Simulation summary

ωB97M(2) with measured sublimation enthalpies predicts that the reaction 2 Al(CH3)3(g) + WO2Cl2(g) → W(s) + 2 AlCl(g) + 2 CO(g) + 3 H2(g) + 4 CH3(g) (remark: the same calculation in ωB97M-V missed its lab check) has a reaction enthalpy at 298 K of 11.77 eV.
CCSD(T) with measured sublimation enthalpies predicts that the reaction Al(CH3CH(CH2)CH3)3(g) + 1/3 [CuCl]3(g) → Cu(s) + Al(CH3CH(CH2)CH3)2Cl(g) + CH3C(CH2)CH3(g) + 1/2 H2(g) has a reaction enthalpy at 298 K of -0.48 eV.